Calculated properties

Compound & Space group & System & Functional & Remark & Result \\
\hline
W$_{2}$ZnO$_{4}$ & No. 227 & -2.25% biaxial strain in the (111) plane, other dimensions held & rev-vdW-DF2 & - & density of states within about 0.4 eV of the Fermi energy 0.369 states/eV per atom \\
Ba$_{4}$Pt$_{2}$ZnCuSb$_{4}$ & No. 44 & -3% uniaxial strain along [001] & BEEF-vdW & - & average volume per atom 30.7 Å^3/atom \\
Mg$_{3}$TaN$_{3}$ & No. 63 & +2% biaxial strain in the (100) plane & r²SCAN+SOC & - & strain energy 3.516 meV per atom; average in-plane stress (σ$_{xx}$ + σ$_{yy}$)/2 (tensile > 0) 1.884 GPa \\
Mg$_{2}$SnGeAs$_{3}$P & No. 1 & - & DFT (PBEsol) & doubtful & static relative permittivity 13.9 \\
Nb$_{4}$B$_{2}$SnAs & No. 187 & - & SevenNet-l3i5 (machine-learned potential) & - & incompressibility 141 GPa \\
Hf$_{3}$InN & No. 221 & - & HISS & - & average volume per atom 17.6 Å^3/atom \\
CaAuAs & I41md & - & DFT (PBEsol) & - & D$_{calc}$ 7.668 g/cm³; nearest-neighbor distance averaged over all atoms 2.731 angstrom; cell length a 4.203 angstrom; unit cell dimension c 15.29 angstrom; shortest interatomic distance involving Au 2.487 angstrom \\
D022 VPd$_{3}$ & No. 139 & +2% biaxial strain in the (001) plane, other dimensions held & optB88-vdW & - & density of states within about 0.2 eV of the Fermi energy 0.893 states/eV per atom; average Fermi velocity 2.801 10⁵ m/s; spin polarisation of the electronic states near the Fermi level 42.54 %; largest atomic spin magnetic moment 0.760 μB \\